* Ga₃Al₃PSb₅ in Pmm2, #25, neutral Al(Ga) center (site 2 of 3), 24-atom host supercell, chemical potentials taken from the elemental phases: LAK (remark: doubtful: it includes the strain energy of another functional's geometry) formation energy E_f -0.12 eV
* MgCdZnO₃ in P6₃mc, #186, neutral Zn(Mg) center, 48-atom host supercell, chemical potentials taken from the elemental phases: r2SCAN meta-GGA formation energy E_f 2.43 eV
* ZrMn₆GaSn₅ in P6̄m2, #187, neutral V(Sn) center (site 1 of 4), 39-atom host supercell, chemical potentials taken from the elemental phases: r2SCAN meta-GGA formation energy E_f 1.58 eV
* La2SeSTe4, neutral Se vacancy in a sheet, 32-atom cell, from the pure elements: DFT (PBEsol) (remark: doubtful) formation energy E_f 3.74 eV
* Hf2ZrS4Se2 in P-3m1, neutral Zr interstitial, 36-atom cell, from the pure elements: r2SCAN+D3(BJ) (remark: doubtful) formation energy E_f -1.84 eV
* Ba₂Mg₃Al in R3̄m, #166, neutral V(Mg) center, 24-atom host supercell, chemical potentials taken from the elemental phases: r2SCAN meta-GGA formation energy E_f 0.85 eV
* In₇P₃As₄ in Imm2, #44, neutral Hᵢ center, 28-atom host supercell, chemical potentials taken from the elemental phases: r2SCAN+rVV10 (remark: doubtful) formation energy E_f 1.70 eV
* TaCo2Ni in P4/mmm, neutral Ta vacancy, 32-atom cell, from the pure elements: DFT (PBEsol) formation energy E_f 4.20 eV
* Sc₂InN₃ in Pmmm, #47, neutral Nᵢ center, 24-atom host supercell, chemical potentials taken from the elemental phases: PET-OMat-S+D3(BJ) (machine-learned potential) formation energy E_f 3.11 eV
* Ga₇As₆Sb in Cm, #8, neutral V(Ga) center (site 2 of 7), 42-atom host supercell, chemical potentials taken from the elemental phases: r2SCAN meta-GGA formation energy E_f 3.49 eV
* NaAgC₂ in P4/mmm, #123, neutral Agᵢ center, 32-atom host supercell, chemical potentials taken from the elemental phases: r2SCAN meta-GGA formation energy E_f 1.24 eV
* CuZn15 in P-6m2, neutral Zn vacancy (site 3 of 5), 48-atom cell, Zn-rich: DFT (PBEsol) formation energy E_f 0.20 eV
* BaSr₃Pd in Pm3̄m, #221, neutral Oᵢ center, 35-atom host supercell, chemical potentials taken from the elemental phases: DFT (PBEsol) formation energy E_f -4.79 eV
* CrPd₁₄Te in P4/mmm, #123, neutral Cr(Pd) center (site 2 of 5), 32-atom host supercell, chemical potentials taken from the elemental phases: HSE06 hybrid DFT (remark: doubtful: it includes the strain energy of another functional's geometry) formation energy E_f -0.84 eV
* Zr₆C₅ in C2/m, #12, neutral V(C) center (site 1 of 3), 33-atom cell, C-rich growth conditions: r2SCAN meta-GGA formation energy E_f 2.61 eV
* Ba2AlTe4 in P21/m, neutral Al vacancy, 28-atom cell, from the pure elements: AM05 (remark: doubtful: it includes the strain energy of another functional's geometry) formation energy E_f 3.31 eV
* CoCuAl₂ in Fm3̄m, #225, neutral Al(Cu) center, 32-atom host supercell, chemical potentials taken from the elemental phases: DFT-LDA (remark: doubtful: it includes the strain energy of another functional's geometry) formation energy E_f 0.58 eV
* SrCa₂Pd₂ in P4/mbm, #127, neutral V(Ca) center, 30-atom host supercell, chemical potentials taken from the elemental phases: r2SCAN+D3(BJ) formation energy E_f 2.39 eV
* ordered CdS₀.₇₅Te₀.₂₅ in P4̄m2, #115, neutral V(Cd) center (next to 2 S and 2 Te), 32-atom host supercell, chemical potentials taken from the elemental phases: DFT-LDA (remark: doubtful: it includes the strain energy of another functional's geometry) formation energy E_f 2.83 eV
* ordered Mg₀.₂₅Cd₀.₇₅S₀.₂₅Te₀.₇₅ in R3m, #160, neutral V(Cd) center (next to 1 S and 3 Te), 32-atom host supercell, chemical potentials taken from the elemental phases: DFT (PBEsol) formation energy E_f 2.65 eV
* Nb₃Mo₅CN₇ in Pm, #6, neutral Nb(Mo) center (site 2 of 5), 32-atom host supercell, chemical potentials taken from the elemental phases: HSE06 hybrid DFT (remark: doubtful: it includes the strain energy of another functional's geometry) formation energy E_f -1.57 eV
* GaAlNP in Pmn2₁, #31, neutral Alᵢ center, 32-atom host supercell, chemical potentials taken from the elemental phases: DFT-LDA (remark: doubtful: it includes the strain energy of another functional's geometry) formation energy E_f 2.03 eV
* TaPd₆Te in P4/mmm, #123, neutral V(Pd) center (next to 8 Pd, 2 Ta and 2 Te), 32-atom host supercell, chemical potentials taken from the elemental phases: DFT (PBEsol) formation energy E_f 1.53 eV
* Ti3TaC in C2/m, neutral Ta vacancy, 30-atom cell, from the pure elements: r2SCAN+SOC (remark: doubtful: it includes the strain energy of another functional's geometry) formation energy E_f 2.59 eV
* CaRh₆As₄ in P6̄m2, #187, neutral V(Rh) center (4-fold site), 33-atom host supercell, chemical potentials taken from the elemental phases: DFT (PBEsol) formation energy E_f 0.97 eV
* FeRh2Sn in I4/mmm, neutral Fe vacancy, 32-atom cell, from the pure elements: MS-B86bl (remark: doubtful: it includes the strain energy of another functional's geometry) formation energy E_f 0.84 eV
* HfIrRh₂ in P4/mmm, #123, neutral V(Hf) center, 32-atom host supercell, chemical potentials taken from the elemental phases: MACE-MPA-0 (machine-learned potential) formation energy E_f 5.53 eV
* Pb3Se2Te in P-3m1, neutral Te vacancy, 24-atom cell, from the pure elements: DFT-LDA formation energy E_f 2.09 eV
* BaPt₂As₂ in I4/mmm, #139, neutral V(Ba) center, 30-atom host supercell, chemical potentials taken from the elemental phases: r2SCAN meta-GGA formation energy E_f 4.33 eV
* AuGaSe2 in Cc, neutral Au vacancy, 32-atom cell, from the pure elements: PET-OMat-S+D3(BJ) (machine-learned potential) formation energy E_f 0.29 eV
* Ti₃Pd₅ in Ibam, #72, neutral Cᵢ center, 32-atom cell, Pd-rich growth conditions: r2SCAN+D3(BJ)-ATM formation energy E_f 0.06 eV
* Ca₃Pt₃Cu in Cmcm, #63, neutral V(Cu) center, 42-atom host supercell, chemical potentials taken from the elemental phases: DFT (PBEsol) formation energy E_f 1.01 eV